Crystal	Space group	System	Functional	Remark	Surface energy per unit area [J m⁻²]
HfTa$_2$O$_6$(110) slab	P4$_2$/mnm	-	r2SCAN	-	1.03
Sc2ReTc3	P63/mmc	(11-23) surface	r2SCAN	-	2.60
ScZr3Te4	P-3m1	(10-14) surface	r2SCAN+rVV10	-	0.94
KNaGa2Bi2Sb6	Pmn21	(011) surface	r2SCAN+rVV10	may be polar	0.56